Computed values

compound; system; method; remark; free-surface segregation energy from an interstitial site in bulk TiSi2 (negative if bound), solute on the TiN fracture surface [eV]
interstitial B at the coincidence interface of C54 TiSi2(001) with N-terminated TiN(111); one solute atom per 1.38 nm², matched at 7:19 surface cells, rotated by 4.2°, TiN strained by -3.1% and -3.6%, with a the shortest axis and c the longest; r2SCAN; "not checked against measurements; an idealized interface, with no sites tried inside the TiN; may depend strongly on the coverage; the host has moments that may be an artifact; the conductor would break within itself first; the fracture surfaces are metastable"; -3.33